Sc2WFe3 in P6_3/mmc by DFT-r2SCAN => ⟨V_Bader⟩(Sc) 10.9 Å³, ⟨V_Bader⟩(W) 21.7 Å³, ⟨V_Bader⟩(Fe) 16.1 Å³
SiO2 in Cmce by DFT-r2SCAN => ⟨V_Bader⟩(Si) 2.7 Å³, ⟨V_Bader⟩(O) 18.6 Å³
LaPt2InSi in P4/nmm by DFT-r2SCAN => ⟨V_Bader⟩(La) 20.8 Å³, ⟨V_Bader⟩(Pt) 24.5 Å³, ⟨V_Bader⟩(In) 19.8 Å³, ⟨V_Bader⟩(Si) 11.8 Å³
Ba8In2P in C2/m by DFT-r2SCAN => ⟨V_Bader⟩(Ba) 49.8 Å³, ⟨V_Bader⟩(In) 68.6 Å³, ⟨V_Bader⟩(P) 44.6 Å³
Tl2In2SnCl6 in C2/m by r2SCAN+rVV10 => ⟨V_Bader⟩(Tl) 32.4 Å³, ⟨V_Bader⟩(In) 29.5 Å³, ⟨V_Bader⟩(Sn) 22.1 Å³, ⟨V_Bader⟩(Cl) 32.2 Å³
V3Al in P4/mmm by DFT-r2SCAN => ⟨V_Bader⟩(V) 13.6 Å³, ⟨V_Bader⟩(Al) 16.0 Å³
Au8Zn2Ge in Cm by DFT-r2SCAN => ⟨V_Bader⟩(Au) 19.1 Å³, ⟨V_Bader⟩(Zn) 11.6 Å³, ⟨V_Bader⟩(Ge) 15.2 Å³
C16H14 in C2/c by r2SCAN+rVV10 => ⟨V_Bader⟩(C) 9.1 Å³, ⟨V_Bader⟩(H) 6.5 Å³
CoGeF6 in R-3 by r2SCAN+U => ⟨V_Bader⟩(Co) 9.2 Å³, ⟨V_Bader⟩(Ge) 5.4 Å³, ⟨V_Bader⟩(F) 13.4 Å³
BaRhZn in P4/nmm by DFT-r2SCAN => ⟨V_Bader⟩(Ba) 39.0 Å³, ⟨V_Bader⟩(Rh) 22.4 Å³, ⟨V_Bader⟩(Zn) 26.4 Å³
MgHfIn in P63/mmc by DFT-r2SCAN => ⟨V_Bader⟩(Mg) 6.2 Å³, ⟨V_Bader⟩(Hf) 22.2 Å³, ⟨V_Bader⟩(In) 34.7 Å³
Sr2Zn5Ga in Cmcm by DFT-r2SCAN => ⟨V_Bader⟩(Sr) 19.3 Å³, ⟨V_Bader⟩(Zn) 20.8 Å³, ⟨V_Bader⟩(Ga) 29.7 Å³